{"compound": "A15 Cr3Pt", "system": "+2.25% equibiaxial strain in (111), other strain components zero", "method": "DFT (r2SCAN)", "density of electronic states g(E) within roughly 0.2 eV on either side of the Fermi level [states/eV per atom]": 1.505, "E_strain [meV atom⁻¹]": 22.32, "average in-plane normal stress (+ tensile, − compressive) [GPa]": 12.03}
{"compound": "CoCu2", "space_group": "P-3m1", "system": "-3% biaxial strain in the (0001) plane", "method": "DFT (PBEsol)", "perpendicular strain ε⊥ along the (0001) normal [%]": 1.964}
{"compound": "SrLaCuS3", "space_group": "Cmcm", "system": "-0.8% uniaxial strain along [010]", "method": "DFT (r2SCAN)", "mean atomic volume [Å^3/atom]": 24}
{"compound": "MgCuO2", "space_group": "I4mm", "method": "PBEsol+DMFT", "max. long-lived d moment (PM state) [μB]": 0.804, "maximum instantaneous local moment of a d shell [μB]": 0.921}
{"compound": "Mg2PtPd3", "space_group": "Cmmm", "system": "+0.75% biaxial strain in the (001) plane", "method": "DFT (PBEsol)", "density of electronic states g(E) within roughly 0.2 eV on either side of the Fermi level [states/eV per atom]": 0.456, "E_strain [meV atom⁻¹]": 0.487, "average in-plane normal stress (+ tensile, − compressive) [GPa]": 0.761}
{"compound": "rhombohedral Y3Sc3Al2N8", "space_group": "R3m, #160", "method": "SCAN+rVV10", "remark": "doubtful: it includes the strain energy of another functional's geometry", "E_form [eV/atom]": -1.9}
{"compound": "rhombohedral V9Nb4", "space_group": "R-3m, #166", "method": "PET-OMat-S (machine-learned potential)", "bulk modulus B [GPa]": 165}
{"compound": "UV2", "space_group": "Fd-3m", "system": "+4.5% uniaxial strain along [001], other dimensions held", "method": "r²SCAN+SOC", "density of electronic states g(E) within roughly 0.2 eV on either side of the Fermi level [states/eV per atom]": 1.902, "E_strain [meV atom⁻¹]": 22.34, "stress along the uniaxial loading direction (positive for tension) [GPa]": 9.228}
{"compound": "orthorhombic CBrN", "space_group": "Pmmn, #59", "system": "(010) plane strained biaxially by +1.6%", "method": "HSE06+D3", "mean atomic volume [Å^3/atom]": 24}
{"compound": "monoclinic Ni2AuAgSn4", "space_group": "P2/m, #10", "method": "DFT (r2SCAN)", "bulk modulus B [GPa]": 101}
{"compound": "C6H4BBrO2", "space_group": "C2/c", "system": "-0.75% biaxial strain in the (001) plane", "method": "DFT (r2SCAN)", "me* [m0]": 1.71}
{"compound": "triclinic PdS2Br6", "space_group": "P-1, #2", "system": "at 8 GPa", "method": "TASK", "me* [m0]": 0.45}
{"compound": "cubic Sc5AgS8", "space_group": "F-43m, #216", "method": "DFT (r2SCAN)", "E_form [eV/atom]": -2.0}
{"compound": "K2MoF6", "space_group": "P-3m1", "method": "DFT (r2SCAN)", "remark": "doubtful: the cells may be in different spin or electronic states, so their differences needn't come from the stated change", "E_form [eV/atom]": -3.0}
{"compound": "NbO2", "space_group": "Fm-3m", "method": "LDA (VWN)", "remark": "doubtful: it includes the strain energy of another functional's geometry", "relative total energy (I41/a phase taken as zero) [meV atom⁻¹]": 166.9}
{"compound": "monoclinic TiNbGe2Si2", "space_group": "C2, #5", "system": "under uniaxial strain of -1.6% in the [010] direction", "method": "optB88-vdW", "mean atomic volume [Å^3/atom]": 16}